Calculated properties

We ran HSE on a substitutional Ga atom in C (carbon) (space group Fd-3m, cubic) (charge 0, spin 1/2, about C3v symmetry, nucleus: C with 4 C at 1.53 to 1.55 Å, 2.34 Å from the atom with the most spin, mean of 3 alike) and found that its isotropic ¹³C hyperfine coupling a is 20.7 MHz, its axial ¹³C hyperfine coupling b (A∥ = a + 2b) is 6.02 MHz, its net spin on the atom (in its Voronoi cell) is 0.042 electrons, its net s spin on the atom (in its PAW sphere) is 0.004 electrons and its net p spin on the atom (in its PAW sphere) is 0.030 electrons.
We ran DD-PBE0 on HSE06 geometries on In at the Si position in 4H-silicon carbide (4H polytype, charge 0, spin 1/2, on the hexagonal site of Si, about C1 symmetry, nucleus: C with 4 Si at 1.88 to 1.89 Å, 6.39 Å from the atom with the most spin) and found that its isotropic ¹³C hyperfine coupling a is 6.76 MHz, its axial ¹³C hyperfine coupling b (A∥ = a + 2b) is 8.81 MHz and its net spin on the atom (in its Voronoi cell) is 0.077 electrons.